Calculated properties

Formula  Space group  Case  Theory  Long-wave refractive index by independent particles on HSE06's bands  Long-wave birefringence by independent particles on HSE06's bands  expt.
MgZnO2  Pna21  wavelength: 193  HSE06 with independent particles, at long wavelengths  1.73  0.010  -
Ba2SrTeO6  R-3  wavelength: 172  HSE06 with independent particles, at long wavelengths  1.85  0.011  -
Zn8Te7S  F-43m  wavelength: 589  HSE06 with independent particles, at long wavelengths  2.61  0.000  -
chalcopyrite copper gallium ditelluride  I-42d  wavelength: 589  HSE06 with independent particles, at long wavelengths  3.01  0.011  refractive index = 3.3 (chalcopyrite)
Sc2WO6  P42/mnm  wavelength: 589  HSE06 with independent particles, at long wavelengths  2.13  0.082  -
GaVO4 (gallium orthovanadate)  Cmcm  wavelength: 193  HSE06 with independent particles, at long wavelengths  2.01  0.092  -
LiOsF6  R-3  wavelength: 193  HSE06 with independent particles, at long wavelengths  1.60  0.004  -
corundum-type rhodium sesquioxide  -  wavelength: 320  HSE06 with independent particles, at long wavelengths  2.80  0.083  -
In6S7  P21/m  wavelength: 2000  HSE06 with independent particles, at long wavelengths  2.844  0.068  -
stannite Cu2CdSiTe4  I-42m  wavelength: 248  HSE06 with independent particles, at long wavelengths  2.94  0.072  -
MgZn2Te3  Cmc21  wavelength: 248  HSE06 with independent particles, at long wavelengths  2.49  0.023  -
Ag2HgSiTe4  I-4  wavelength: 248  HSE06 with independent particles, at long wavelengths  2.96  0.003  -
CsTaSBr4  C2  wavelength: 589  HSE06 with independent particles, at long wavelengths  1.97  0.072  -
Zn2WO4  Imm2  wavelength: 248  HSE06 with independent particles, at long wavelengths  2.29  0.567  -
inverse perovskite Sr3GeO  Pnma  wavelength: 589  HSE06 with independent particles, at long wavelengths  3.26  0.015  -
cubic calcium difluoride  -  wavelength: 589  HSE06 with independent particles, at long wavelengths  1.45  0.000  refractive index = 1.43 (mean index); CaF2 (Fm-3m): size of the birefringence = 0.0025 (evaporated film, from columnar microstructure, optic axis normal to film)